Calculated properties

## Al3O4 in C2/c
r2SCAN results
magnetic moment per atom: 0.00 μB/atom

## AlHf3N5 in P21/m
r2SCAN results
magnetic moment per atom: 0.00 μB/atom